Simulation summary

compound & space group & case & method & E_vac − E_VBM [eV] \\
\hline
Bi3ScS6(14-50) slab & R-3, #148 & terminated by 3 S over Bi2S, from the bulk band edges & r2SCAN+rVV10 & 5.7 \\
BaMg2OsH8 & P42/mmc & (102) surface, ending in half a plane of H over Ba, from the bulk band edges & HSE06 & 5.1 \\
In7GeIrO8(110) slab & F-43m, #216 & terminated by a half-occupied layer of In4O2 over O, from the bulk band edges & HSE06 & 5.1 \\
C6H8CdN10O4(110) slab & C2/c, #15 & terminated by H over N, from the bulk band edges & r2SCAN+rVV10 & 7.1 \\
Ag2In2Te3S(110) slab & C2, #5 & terminated by S over In, from the bulk band edges & HSE06 & 5.8 \\
titanium orthosilicate(100) slab & F-43m, #216 & terminated by a half-occupied layer of O over Si, from the bulk band edges & HSE06 & 9.0 \\
Ca2Mg2As3(010) slab & C2/m, #12 & terminated by Ca2Mg2As3 over Ca2Mg2As3, from the bulk band edges & r2SCAN & 4.1 \\
La2MgZnS5(010) slab & Cmc21, #36 & terminated by S over Mg, from the bulk band edges & r2SCAN & 5.8 \\
Cu2BeGeTe4(001) slab & I-4, #82 & terminated by a half-occupied layer of CuGe over 2 Te, from the bulk band edges & r2SCAN+rVV10 & 4.7 \\
olivine-type LiMgAsO4(010) slab & - & terminated by a half-occupied layer of Li over O, from the bulk band edges & HSE06 & 8.3 \\
perovskite TlCrO3(121) slab & - & terminated by O over 2 O, from the bulk band edges & r2SCAN+U & 5.9 \\
Ba2P2O7 & Pnma & (001) surface, ending in Ba over 2 O, from the bulk band edges & r2SCAN & 5.7 \\
Sr4Hf3SnO12(001) slab & P-1, #2 & terminated by Sr2O2 over 2 O and HfSn, from the bulk band edges & HSE06 & 5.2 \\
rhombohedral barium bismuth oxide(0001) slab & - & terminated by a half-occupied layer of Bi over BaO3, from the bulk band edges & r2SCAN & 3.7 \\
ZnAl2GeN4(110) slab & I-42m, #121 & terminated by N over 2 Al, from the bulk band edges & HSE06 & 6.8 \\
LiZn(SO4)F & Pnma & (101) surface, ending in half a plane of Li over F, from the bulk band edges & r2SCAN & 6.7 \\
LaY7O12(011) slab & I212121, #24 & terminated by Y over O, from the bulk band edges & r2SCAN & 5.0 \\
Ca3Si8P14(010) slab & P21/c, #14 & terminated by Ca over P, from the bulk band edges & HSE06 & 4.2 \\
H-LaBO3 & P21/m & (10-1) surface, ending in 2 O over B, from the bulk band edges & HSE06 & 6.9 \\
wolframite-type gallium orthotantalate(011) slab & - & terminated by O over Ga, from the bulk band edges & HSE06 & 8.0 \\
CoGa2F9(110) slab & C2/m, #12 & terminated by a half-occupied layer of F over GaF, from the bulk band edges & HSE06 & 12.3 \\
Y2MnO4(AsO4) & I-4m2 & (110) surface, ending in 2 O over YMn, from the bulk band edges & HSE06 & 8.1 \\
sodium orthothioborate(001) slab & C2/c, #15 & terminated by a half-occupied layer of Na over BS3, from the bulk band edges & r2SCAN & 4.0 \\
Y3Cu3Sb4(110) slab & I-43d, #220 & terminated by a half-occupied layer of Sb over YCu, from the bulk band edges & HSE06 & 4.9 \\
Rb3BiSe3 & P213 & (100) surface, ending in Se over Rb, from the bulk band edges & HSE06 & 4.7 \\
Pb(AsF6)F(-131) slab & P-1, #2 & terminated by a half-occupied layer of F over a half-occupied layer of As2F10, 2 F, Pb, Pb, a half-occupied layer of F and As2F10, from the bulk band edges & r2SCAN+rVV10 & 9.4 \\
K2AgBi & Cmcm & (110) surface, ending in K over Bi, from the bulk band edges & HSE06 & 3.0 \\
LaPS(001) slab & Pnma, #62 & terminated by S over S and La, from the bulk band edges & HSE06 & 5.3 \\
Hg2Cd2ZnTe5 & I-4m2 & (001) surface, ending in half a plane of Hg over Te and Hg, from the bulk band edges & r2SCAN+rVV10 & 5.0 \\
Cu2GaBS4(110) slab & I-4, #82 & terminated by CuBS2 over S, from the bulk band edges & r2SCAN & 5.5 \\
NiScON(001) slab & P4/mmm, #123 & terminated by NiO over ScN, from the bulk band edges & r2SCAN & 4.2 \\
Cu2SiSe2S(100) slab & Cmc21, #36 & terminated by Se over Cu, from the bulk band edges & HSE06 & 5.4 \\